Calculated properties

formula, system, functional, remark, result
amorphous InGaZnO₄ with a low mass density of 5.53 g cm⁻³, "O atom (bonded to 2 In and 1 Ga at 1.83 to 2.13 Å) (the higher in coupling of 2 such), defect-free, quenched sample 6", r²SCAN with semicore states, such values missed their lab check; a learned potential made the glass, quadrupole coupling C_Q of ¹⁷O 5.00 MHz
monoclinic HfO₂, "S replacing O, charge +3, spin 1/2, on the O site with 3 Hf at a mean 2.08 Å, about C1 symmetry, nucleus: O with 1 S at 1.98 Å and 3 Hf at 2.12 to 2.20 Å, 1.98 Å from the atom with the most spin", HSE06, this charge is never the stable one, principal ¹⁷O hyperfine value (smallest in size) -14.7 MHz; principal ¹⁷O hyperfine value (middle in size) -16.1 MHz; principal ¹⁷O hyperfine value (largest in size) -87.5 MHz; core-polarization part of the isotropic ¹⁷O hyperfine coupling 19.3 MHz
Cu at the (10-11)[1-210] symmetric tilt grain boundary in hcp Ru, "substituting for Ru, 7.6 solute atoms per nm²", PBEsol + Landauer transport, the same calculation in r2SCAN missed its lab check on pure metals' clean boundaries; may not be converged, specific resistance added to the clean boundary's 0.127 fΩ m²; specific resistance 0.411 fΩ m²; mean electron reflection probability 39.9 %; Landauer conductance per area 0.9716 ×10¹⁵ S/m²
α-cristobalite SiO2(101) with 4.9 single silanols per nm², "etch step (*NH)2(*O)SiF + HCl(g) → (*NH)2SiClF + *OH (HCl breaking the Si-O back bond; NH in place of two of the site's O neighbours), 1.63 nm² cell", rev-vdW-DF2//r²SCAN+rVV10, r2SCAN+rVV10 missed its lab check on barriers, activation barrier (from the adsorbed state) 1.94 eV; transition-state energy (relative to the separated reactants) 1.46 eV; reverse barrier 1.08 eV